Simulation summary

Task: estimate the r²SCAN + SOC result for free carriers (electrons) in Sn₂In₂CuAgS₈ in #44 (remark: The undoped crystal's own electrons and holes change the coefficient by 10 μV/K or more up to 10¹⁸ per cm³ at 900 K, and the second set's often at heavier doping and lower temperature too. Those values hang on the gap, and on giving electrons and holes the same relaxation time. r2SCAN usually makes a gap too narrow. HSE06 gives these bands a gap of 1.38 eV).
Answer: maximum S²σ/τ at 300 K 4.8 ×10¹⁰ W/(m K² s), maximum S²σ/τ at 600 K 14 ×10¹⁰ W/(m K² s) and maximum S²σ/τ at 900 K 26 ×10¹⁰ W/(m K² s)

Task: estimate the HSE06 + SOC result for perovskite calcium metaplumbate.
Answer: S_undoped(900 K) -499 μV K⁻¹